With SCAN, we obtain for Br2Cl4Cs2Te (I4/mmm, #139) a volume of 33.6 Å³/atom.

With PET-OMAD-S (machine-learned potential), we obtain for Br4PbTl2 (C2/m, #12) (-2.4% axial strain in the [100] direction) a volume of 34.6 Å³/atom.